- YScInN3 in I4mm: PBEsol on HSE06 bands+SOC (remark: doubtful) hole drift mobility μp (⊥ c, T = 300 K) 136.3 cm² V⁻¹ s⁻¹, mobility of holes in the c direction at 300 K 18.52 cm² V⁻¹ s⁻¹, ⟨μh⟩ in the strained plane (300 K) 136.3 cm² V⁻¹ s⁻¹, hole mobility perpendicular to the strained plane at 300 K 18.52 cm² V⁻¹ s⁻¹